GdPdZn2Al [Imm2] was studied in PBEsol+U+SOC, where its magnetic moment equals 1.45 μB/atom.

CaSn$_3$O$_4$ [P$\bar{6}$2c, no. 190] was studied in HSE06, where its calculated smallest direct gap equals 2.106 eV.

Within PET-MAD-S 1.6 (machine-learned potential), MoCuAl$_4$ [R$\bar{3}$m, no. 166] (remark: without LO-TO splitting) is found to have a highest zone-center phonon of 331 cm-1.

Within rVV10, In$_2$Ga$_2$S$_3$Se [P3m1, no. 156] (at 3 GPa) (remark: without LO-TO splitting) is found to have a highest zone-center phonon of 326 cm-1.

In$_3$As$_2$ [P$\bar{3}$m1, no. 164] was studied in MACE-MPA-0 (machine-learned potential) (remark: doubtful: it relaxed to a cell whose proportions differ from the given one's by over 8%; without LO-TO splitting), where its highest zone-center phonon equals 147 cm-1.

Within r2SCAN, Pd$_2$In$_3$ [P$\bar{3}$m1, no. 164] (+2% uniaxial strain along [11-20]) is found to have a density of 9.202 g/cm³, a mean distance to the nearest neighbour of 2.745 Å, a shortest distance from In to its first shell of neighbours of 2.745 Å, a longest distance from In to its first shell of neighbours of 3.317 Å and a mean transverse strain of -0.633 %.

Within HSE06, Ga$_2$AlN$_2$P [P3m1, no. 156] (-1% biaxial strain in the (11-20) plane) is found to have a calculated band gap of 0.00 eV.

Within r2SCAN+rVV10, 2H-VTe2 [P63/mmc] is found to have a lowest optical phonon at the zone centre (negative if imaginary) of 22.98 cm⁻¹.